DFT results

dissociation of ReOF2 into ReOF and F in the gas phase; B2GP-PLYP-D3(BJ)//ωB97X-D3(BJ) (remark: not checked against measurements); bond dissociation energy at 0 K 5.49 eV
dissociation of an isolated Ir(allyl) molecule into atomic iridium and an allyl radical; B2GP-PLYP-D3(BJ)//ωB97X-D3(BJ) (remark: not checked against measurements; includes a large, rough spin-orbit shift); bond dissociation energy at 0 K 3.36 eV
W(CO)4 → W(CO)3 + CO (gas phase); ωB97M-V//ωB97X-D3(BJ) (remark: not checked against measurements); bond dissociation energy at 0 K 1.81 eV
bond breaking in a free SrF molecule to give neutral Sr and F atoms; r²SCAN-D4//ωB97X-D3(BJ) (remark: not checked against measurements); bond dissociation energy at 0 K 5.87 eV
dissociation of POBr3 into PBr3 and O in the gas phase; CCSD(T)//ωB97X-D3(BJ) (remark: not checked against measurements); bond dissociation energy at 0 K 5.08 eV
dissociation of GeHFCl2 into GeHCl2 and F in the gas phase; CCSD(T)//ωB97X-D3(BJ) (remark: not checked against measurements); bond dissociation energy at 0 K 5.38 eV
dissociation of PtO(OH) into Pt(OH) and O in the gas phase; B2GP-PLYP-D3(BJ)//ωB97X-D3(BJ) (remark: not checked against measurements; spin-contaminated); bond dissociation energy at 0 K 4.26 eV
dissociation of SiCl2(OH2) into SiCl(OH2) and Cl in the gas phase; ωB97M-V//ωB97X-D3(BJ) (remark: not checked against measurements); bond dissociation energy at 0 K 4.57 eV
Y(OH)3 → Y(OH)2 + OH (gas phase); B2GP-PLYP-D3(BJ)//ωB97X-D3(BJ) (remark: not checked against measurements); bond dissociation energy at 0 K 5.27 eV
gas-phase dissociation SnMe3(NHMe) → SnMe3 + NHMe; B2GP-PLYP-D3(BJ)//ωB97X-D3(BJ) (remark: not checked against measurements); bond dissociation energy at 0 K 2.97 eV
gas-phase dissociation InCl2(NEt2) → InCl(NEt2) + Cl; r²SCAN-D4//ωB97X-D3(BJ) (remark: not checked against measurements); bond dissociation energy at 0 K 3.56 eV
dissociation of TaO(OH)2 into Ta(OH)2 and O in the gas phase; CCSD(T)//ωB97X-D3(BJ) (remark: not checked against measurements; a ground state's spin is unsure); bond dissociation energy at 0 K 7.83 eV
the gas-phase dissociation MoCpH → MoCp + H; r²SCAN-D4//ωB97X-D3(BJ) (remark: not checked against measurements; a ground state's spin is unsure); bond dissociation energy at 0 K 2.98 eV
gas-phase dissociation InH2(hmds) → InH2 + hmds, hmds: bis(trimethylsilyl)amido; PBE0-D3(BJ)//ωB97X-D3(BJ) (remark: not checked against measurements); bond dissociation energy at 0 K 3.36 eV
dissociation of SiClBrI2 into SiBrI2 and Cl in the gas phase; ωB97M-V//ωB97X-D3(BJ) (remark: not checked against measurements); bond dissociation energy at 0 K 4.42 eV
dissociation of CrOF2 into CrF2 and O in the gas phase; PBE0-D3(BJ)//ωB97X-D3(BJ) (remark: not checked against measurements); bond dissociation energy at 0 K 4.62 eV
the gas-phase dissociation CF3CH2OH → CF3 + CH2OH, parent molecule: 2,2,2-trifluoroethanol; ωB97M-V//ωB97X-D3(BJ) (remark: not checked against measurements); bond dissociation energy at 0 K 4.12 eV
P(SH)3 → P(SH)2 + SH (gas phase); ωB97M-V//ωB97X-D3(BJ) (remark: not checked against measurements); bond dissociation energy at 0 K 2.62 eV
the gas-phase dissociation InMe2F → InMeF + CH3; PBE0-D3(BJ)//ωB97X-D3(BJ) (remark: not checked against measurements); bond dissociation energy at 0 K 2.56 eV
dissociation of WF2Cl4 into WF2Cl3 and Cl in the gas phase; PBE0-D3(BJ)//ωB97X-D3(BJ) (remark: not checked against measurements); bond dissociation energy at 0 K 2.45 eV
dissociation of CoBr(CO) into Co(CO) and Br in the gas phase; r²SCAN-D4//ωB97X-D3(BJ) (remark: not checked against measurements); bond dissociation energy at 0 K 4.13 eV
gas-phase dissociation RhCp(CO)(NMe3) → Rh(CO)(NMe3) + Cp; B2GP-PLYP-D3(BJ)//ωB97X-D3(BJ) (remark: not checked against measurements); bond dissociation energy at 0 K 3.19 eV
dissociation of SiCl(SH) into Si(SH) and Cl in the gas phase; ωB97M-V//ωB97X-D3(BJ) (remark: not checked against measurements); bond dissociation energy at 0 K 4.44 eV
gas-phase dissociation SiMe2(NEt2) → SiMe2 + NEt2; ωB97M-V//ωB97X-D3(BJ) (remark: not checked against measurements); bond dissociation energy at 0 K 2.73 eV